DFT results

compound  space group  case  theory  remark  result
TaMoSe4  P2/m, no. 10  -  r2SCAN+rVV10  -  mean density of states in a window of roughly ±0.2 eV centred on EF 0.513 states/eV per atom
ordered Nb0.5Ta0.5VSi2  Pmmm, no. 47  -  GGA-PBE  -  mean density of states in a window of roughly ±0.2 eV centred on EF 0.588 states/eV per atom
WSb  P6_3/mmc, no. 194  -  LDA  doubtful  mean density of states in a window of roughly ±0.2 eV centred on EF 0.479 states/eV per atom; average band velocity magnitude at EF 3.778 10⁵ m/s
Ag2CuIn  P3m1, no. 156  +2.25% shear strain between [11-20] and [0001]  r²SCAN  -  mean density of states in a window of roughly ±0.2 eV centred on EF 0.273 states/eV per atom; average band velocity magnitude at EF 10.79 10⁵ m/s; strain energy 0.724 meV/atom; τ 0.663 GPa